First-principles data

tetragonal intermetallic Hf2Pt3 [I4/mmm]
functional: DFT (r2SCAN)
λ_dip (reflectance): 640 nm
reflectivity at the dip wavelength: 31 %

LaY2Pd2AgIn3 [Amm2]
functional: DFT (r2SCAN)
λ_dip (reflectance): 400 nm
reflectivity at the dip wavelength: 46 %

hexagonal scandium iridium arsenide (Sc6IrAs2) [P-62m]
functional: DFT (r2SCAN)
λ_dip (reflectance): 500 nm
reflectivity at the dip wavelength: 32 %

hexagonal intermetallic Mg3Ag [P63/mmc]
functional: DFT (r2SCAN)
λ_dip (reflectance): 560 nm
reflectivity at the dip wavelength: 76 %

orthorhombic intermetallic ZrNbCo [Fddd]
functional: DFT (r2SCAN)
λ_dip (reflectance): 420 nm
reflectivity at the dip wavelength: 55 %

B2 InLa
functional: DFT (r2SCAN)
λ_dip (reflectance): 650 nm
reflectivity at the dip wavelength: 56 %

orthorhombic potassium thorium selenide (KTh2Se6) [Immm]
functional: r2SCAN+rVV10
λ_dip (reflectance): 440 nm
reflectivity at the dip wavelength: 23 %

rhombohedral intermetallic Sc2MgHfRh4 [R-3m]
functional: DFT (r2SCAN)
λ_dip (reflectance): 450 nm
reflectivity at the dip wavelength: 33 %

monoclinic intermetallic Sc2Pd2Au [C2/c]
functional: DFT (r2SCAN)
λ_dip (reflectance): 480 nm
reflectivity at the dip wavelength: 41 %

tetragonal intermetallic MgCuGa5 [P4/mmm]
functional: DFT (r2SCAN)
λ_dip (reflectance): 570 nm
reflectivity at the dip wavelength: 77 %

tetragonal magnesium platinum germanide (MgPt5Ge) [P4/mmm]
functional: DFT (r2SCAN)
λ_dip (reflectance): 610 nm
reflectivity at the dip wavelength: 59 %

tetragonal intermetallic Ba2InSn7 [P-4m2]
functional: DFT (r2SCAN)
λ_dip (reflectance): 660 nm
reflectivity at the dip wavelength: 60 %